First-principles data

amorphous InGaZnO4 with a low mass density of 5.53 g cm⁻³, In atom (bonded to 5 O; 3.22 Å from the defect) at an O vacancy holding one H (charge -1; as H on metal; the missing O was bonded to 1 Ga and 3 Zn; nearest metals Zn at 2.0 Å, Ga at 2.2 Å, Zn at 2.5 Å, Zn at 2.5 Å and Zn at 2.7 Å)
functional: DFT (r2SCAN)
remark: not checked against measurements; a learned potential made the glass; it may ionize in a larger cell; metals trap two of the electrons, and in HSE06 such forms are almost never as stable as charge +1; without the cell's charged background, about 0.2 eV higher per unit of positive charge; with the core hole its sign may differ
initial-state In 1s binding-energy shift (relative to its element's mean in the defect-free film): 0.11 eV
initial-state In 1s binding-energy shift (relative to the same atom without the defect): 0.16 eV